First-principles data

Ag2CdSnSeS3 (Cm)
functional: an optimally tuned hybrid (PBE-based, with a spin-orbit correction)
computed excess of the least direct gap over the band gap, by the optimally tuned hybrid: 0.00 eV

VGaO4 (I-4, #82)
functional: an optimally tuned hybrid (PBE-based, with a spin-orbit correction)
computed excess of the least direct gap over the band gap, by the optimally tuned hybrid: 0.26 eV

beta-GaS (P63/mmc)
functional: an optimally tuned hybrid (PBE-based, with a spin-orbit correction)
computed excess of the least direct gap over the band gap, by the optimally tuned hybrid: 0.31 eV

Sc2Ba3O6 (I4/mmm, #139)
functional: an optimally tuned hybrid (PBE-based, with a spin-orbit correction)
computed excess of the least direct gap over the band gap, by the optimally tuned hybrid: 0.00 eV

RbSb2Se4 (P-1, #2)
functional: an optimally tuned hybrid (PBE-based, with a spin-orbit correction)
computed excess of the least direct gap over the band gap, by the optimally tuned hybrid: 0.40 eV

BeP2 (C2/c)
functional: an optimally tuned hybrid (PBE-based)
computed excess of the least direct gap over the band gap, by the optimally tuned hybrid: 0.10 eV
tuned share of exact exchange at short range: 23.8 %
spread of the Wannier function that it's tuned on: 2.58 Å²

wurtz-stannite MgCu2SiSe4
functional: an optimally tuned hybrid (PBE-based, with a spin-orbit correction)
computed excess of the least direct gap over the band gap, by the optimally tuned hybrid: 0.00 eV

Ca2ZnP2O8 (C2/m, #12)
functional: an optimally tuned hybrid (PBE-based, with a spin-orbit correction)
computed excess of the least direct gap over the band gap, by the optimally tuned hybrid: 0.43 eV